DFT results

The reaction BH3(g) → BH2* + H* (dissociative adsorption) at the two atoms of one dimer (bare Si and bare Si) on Si0.25Ge0.75(001)-(2×1), clean surface (2.51 nm² slab cell) was studied in r2SCAN+rVV10 (remark: not checked against measurements; one random arrangement of the alloy), where its pre-reaction adsorption energy, negative when bound equals -2.17 eV and its energy of reaction, from isolated reactants to product equals -2.11 eV.

The etch step (*Ge)2GeCl2 → the surface without it + GeCl2(g) (GeCl2 leaving; once the site has reacted with 1 HCl) on Ge(100)-(2×1):Cl with one Cl on each dimer atom (lateral cell area of 1.28 nm²) was studied in RPBE//r2SCAN+rVV10 (remark: r2SCAN+rVV10 missed its lab check on desorption; includes the strain of a crowded layer), where its net reaction energy after product desorption equals -0.10 eV and its energy of the desorbed gaseous product relative to its adsorbed state equals -0.15 eV.

Within harmonic transition-state theory on r2SCAN+rVV10//rev-vdW-DF2, the reaction NH3* → NH2* + H* on Ru(0001) precovered with 2.0 tmm per nm² (1.02 nm² cell, tmm: trimethylenemethane) (remark: the same calculation in rev-vdW-DF2 missed its lab check on clean surfaces' barriers; any barrier to entering the layer is left out) is found to have a log10 of the reactive sticking probability at 300 °C, assuming no blocking by the layer of -3.6.

Within r2SCAN+rVV10, substitutional Mg on the Al site at the 180° domain wall lying in the (21-30) plane of wurtzite AlN (IDB*-type domain wall, kink period 2½ cells, stepping by propagation of existing kinks, biaxially strained +2% normal to the polar direction, charge -1, one defect for every 82 Å² of wall) (remark: not checked against measurements; uncorrected for its images' field, which can attract the wall) is found to have an activation energy of the single wall step that crosses the defect, taken in the easier direction of 0.710 eV, an energy barrier for the domain wall to step through the defect in the harder direction of 0.716 eV, an overall activation energy for the domain wall to cross the defect, easier direction of 0.935 eV and a largest overall uphill energy for the domain wall to get past the defect, harder of the two directions of 1.006 eV.

Within HSE06 hybrid DFT, monoclinic (P21/c) ZrO2 with Al on 12.5% and Si on 6.25% of cation sites and compensating vacancies on 3.12% of O sites (zero external stress, random alloy modelled by one Zr26Al4Si2O62 SQS) (remark: the monoclinic phase is strongly distorted; linear only in small fields) is found to have a ⟨ε^S⟩, static relative permittivity of 18.1, a lowest principal static dielectric constant at constant strain of 16.0, an intermediate principal static dielectric constant (strain-clamped) of 18.6 and a largest principal static dielectric constant at fixed strain of 19.7.

Within r2SCAN meta-GGA, an O atom (bonded to 3 In and 1 Ga; to 4 In without the defect; 2.92 Å from the defect) at an O vacancy holding one H (charge +1; as H on metal; the missing O was bonded to 1 In, 1 Ga and 1 Zn; nearest metals Zn at 1.7 Å, In at 2.1 Å, Ga at 2.5 Å, Ga at 3.0 Å and Zn at 3.6 Å) in non-crystalline In–Ga–Zn oxide with [In]:[Ga]:[Zn] = 2:1:1 (remark: such values missed their lab check; a learned potential made the glass; includes a lasting rearrangement of the glass) is found to have a ¹⁷O quadrupole coupling C_Q (eQV_zz/h) of 3.61 MHz and an asymmetry parameter of the nuclear quadrupole interaction of 0.63.

(cyclopentadienyl)tris(dimethylamido)hafnium adsorbed on a full inhibitor layer of hexafluoroacetylacetone (enol) (bound by Hhfac → C5HO2F6* + ½ H2; 2.0 per nm²) on bare W(110) (1.48 nm² cell, gas at 10 Pa) was studied in transition-state theory on rev-vdW-DF2//r2SCAN+rVV10 (remark: not checked against measurements; with estimated vibrations), where its lg θeq for molecular adsorption at 250 °C, with no reactions considered equals -8.2.

a 4-atom tantalum nucleus on the clean AlN(10-10) surface (most stable structure located, not reacted with the substrate) was studied in r2SCAN+rVV10 (remark: this method missed its lab check; the program warned about an electronic state; the flat form isn't level), where its per-atom dissociation energy of the supported cluster into isolated adatoms equals 1.52 eV, its reaction energy for cluster(N) → cluster(N−1) + isolated adatom, all adsorbed equals 2.33 eV, its formation energy per atom with respect to bulk metal equals 2.14 eV and its mean adsorption energy per atom relative to free atoms (positive = exothermic) equals 6.16 eV.